LDA on r2SCAN+rVV10 geometries run on a free-standing (100) film of 6 cation layers cut from polar orthorhombic (Pca21) Hf0.5Zr0.5O2, polar axis c, Hf and Zr in alternate planes, at -3% biaxial strain, bare (remark: not checked against measurements) finished: surface energy per unit area (mean of both faces, relative to the equally strained crystal) = 1.9 J/m², ΔE vs. unstrained bulk m-phase (P21/c) = 549.7 meV per cation, excess energy of the equally strained parent bulk over the zero-strain bulk monoclinic polymorph (P21/c) = 77.3 meV per cation, vacuum level (VL) offset of the +P face with respect to the −P face = -0.15 eV
one-shot HSE06 on r2SCAN+rVV10 orbitals and geometries run on unsupported (010) nanosheet comprising 6 cationic layers of m-ZrO₂ (P21/c), with 1 × (O replaced by 2 Cl) on each face per 27 Å² cell (remark: not checked against measurements) finished: surface energy per unit area (mean of both faces, relative to the crystal and free HCl and H2O at 0 K) = 1.0 J/m², E − E_ref (ref.: bulk monoclinic P21/c with isolated HCl and H₂O at 0 K) = 276.5 meV per cation, total-energy change per oxygen atom of the bare film replaced by 2 Cl, with uptake of HCl and release of H₂O (exothermic if negative) = -0.507 eV, shift in bulk-based ionization potential from the bare-slab value (averaged over both surfaces) = 0.50 eV
r2SCAN+rVV10 run on freestanding anatase-phase (I41/amd) TiO₂ nanosheet with (001) faces and 6 cation layers, 2×2 cell, with 6 H2O taken up on each face per 57 Å² cell (remark: this method missed its lab check) finished: surface energy per unit area (mean of both faces, relative to the crystal and free H2O at 0 K) = -0.5 J/m², adsorption energy per H₂O relative to the bare film (negative if favorable) = -1.104 eV
LDA on r2SCAN+rVV10 geometries run on unsupported (111) nanosheet comprising 5 cationic layers of m-HfO₂ (P21/c), with 4 HF taken up on each face per 49 Å² cell (remark: not checked against measurements) finished: surface energy per unit area (mean of both faces, relative to the crystal and free HF at 0 K) = -1.1 J/m², energy with respect to the bulk monoclinic (P21/c) phase and isolated HF at 0 K = -331.9 meV per cation, adsorption energy per HF relative to the bare film (negative if favorable) = -2.076 eV